Crystal & Space group & System & Functional & Remark & Result \\
\hline
bare Mo(110) surface & - & reaction Hf(NMe2)4 → C8H23HfN4* + H* (by C-H scission; Hf(NMe2)4 = tetrakis(dimethylamido)hafnium) at a full inhibitor layer of acetic acid (bound by AcOH → C2H3O* + O* + ½ H2; 3.9 per nm²), less one molecule per cell,, 1.54 nm² of surface per supercell & r2SCAN+rVV10 & an unconfirmed saddle & reacting C-H distance at the transition state 1.42 Å; reacting H-Mo distance at the transition state 1.91 Å; reacting C-Mo distance at the transition state 2.64 Å \\
*Al(C2H5)3F + *IrF5 → *Al(C2H5)2F + *Ir(C2H5)F5 on the mixed Al/Ir-terminated IrAl(110) surface & - & - & RPBE//rev-vdW-DF2 & this method puts whole depositions too far uphill; a bond is so stretched that an adsorbate may be little more than its pieces & reaction energy (each species adsorbed separately) -0.34 eV \\
a-InGaZnO4 cooled at a rate of 270 × 10¹² K/s & - & Zn atom (bonded to 4 O; 2.67 Å from the defect) at interstitial H (charge +1; as a hydroxyl; nearest metals In at 2.5 Å, Zn at 2.5 Å, Zn at 2.7 Å, Zn at 2.7 Å and In at 2.7 Å) & DFT (r2SCAN) & such values missed their lab check; a learned potential made the glass & quadrupole coupling C_Q of ⁶⁷Zn 25.7 MHz; field-gradient asymmetry η 0.55 \\
clean (100)-oriented TiN surface & - & bis(ethylbenzene)molybdenum adsorbed on a full inhibitor layer of pyridine (bound by pyridine → C5H4N* + ½ H2; 4.5 per nm²), 1.78 nm² slab cell, gas phase at 10 Pa & transition-state theory on rev-vdW-DF2//r2SCAN+rVV10 & not checked against measurements; a structure isn't fully relaxed; its electronic state is in doubt; with estimated vibrations & log10 of the equilibrium fractional coverage by the intact molecule, ignoring reactions (250 °C) -9.7 \\
amorphous HfO2 with 6.7×10¹⁴ OH/cm² & - & inhibitor layer of pyridine (bound by pyridine → pyridine*), 1.19 nm² of surface per supercell & rev-vdW-DF2//r2SCAN+rVV10 & r2SCAN+rVV10 missed its lab check on layers' densities and losses; one more molecule would fit; one patch of a glass that a learned potential made; this layer may not form & reaction energy per added molecule (from 0.8 to 1.7 per nm²) -0.76 eV; reaction energy per added molecule (from 1.7 to 2.5 per nm²) -0.54 eV \\
Cu & Fm-3m & Cr on Cu's site & DFT (PBEsol) & - & local moment on the solute 3.0 μB; change in the total moment from the defect 3.8 μB \\
low-density a-SiO2 & - & one N2 molecule, saddle-point configuration at one amorphous cell's Si9O9 ring bottleneck, nearest atom 2.59 Å from the center in the gas-free matrix, minimum penetrant–matrix distance N–O 2.79 Å & r2SCAN+rVV10 & the glass is a bond-switching model; one of the path's saddles is unconfirmed, so the barrier may be too low & Bader charge of the molecule 0.00 e; bond length in the molecule 1.112 Å; largest displacement of an atom of the glass 0.19 Å; strain energy of the glass 0.06 eV \\
(2×1)-reconstructed Si(100) surface with each dimer atom capped by one Cl & - & surface Cl atom (bonded to Al of the adsorbate; 2.5 Å above the adsorbate-free surface's top heavy atom) beside reacted AlMe2(OiPr) (split into C4H10AlClO (with Cl from the slab, with no bond to the surface) and CH3 (on Si)), surface coverage 0.85 nm⁻² & r2SCAN ΔSCF on r2SCAN+rVV10 geometries & its lab check passed, but had no case like this; other products may be lower & core-level Cl 2p3/2 binding energy (from the vacuum level of the adsorbate-free surface, calibrated to one measured line) 204.35 eV \\
SiO2 on (110) silicon & - & O atom (bonded to 2 Si at 1.62 to 1.66 Å with an angle of 142°; 3.3 Å from the defect's centre; 0.9 Å into the amorphous SiO2 from the interface) at a Si dangling bond (backed by three Si, a centre of the Pb family) (charge 0; spin moment 1 μB; 0.8 Å into the Si from the interface) in a stack & PBEsol ΔSCF on HSE06 geometries & atoms' shifts narrowly missed their lab check; one small model of the interface & initial-state part of the O 1s shift (relative to the mean line inside the amorphous SiO2 without the defect) 0.09 eV; final-state (screening) part of the O 1s shift (relative to the mean line inside the amorphous SiO2 without the defect) -1.01 eV \\
clean α-Al2O3(0001) surface & - & surface Al atom (bonded to 3 O, and to Br of the adsorbate; 0.5 Å above the adsorbate-free surface's top heavy atom) beside reacted SiBr4 (split into Br3Si (on Al and O) and Br (on Al)), surface coverage 0.73 nm⁻² & r2SCAN ΔSCF on r2SCAN+rVV10 geometries & its lab check passed, but had no case like this; its calibration, in a metal, may not carry over; other products may be lower & core-level Al 2p3/2 binding energy (from the vacuum level of the adsorbate-free surface, calibrated to one measured line) 77.88 eV \\
interstitial H in amorphous In-Ga oxide (In:Ga = 3:1) & - & 180-atom sample no. 6, Fermi level at the conduction band minimum, against ½H2 & HSE06 (relaxed in HSE06) & a learned potential made the glass; not checked against measurements & formation energy at the most stable site (charge +1) -0.98 eV; formation energy at the most stable site (charge -1, counting only the hydride at -1) 0.85 eV \\
Ni cluster with 4 atoms on Ag(111) & - & lowest-energy flat-lying configuration & r2SCAN+rVV10 & - & shortest Ni-Ni distance within the cluster 2.32 Å; shortest distance to a surface Ag atom 2.53 Å; net Bader charge on the cluster 0.19 e; net Hirshfeld spin moment on the cluster 3.9 μB; adhesion energy against the free cluster frozen in this shape (positive if bound) 6.13 eV \\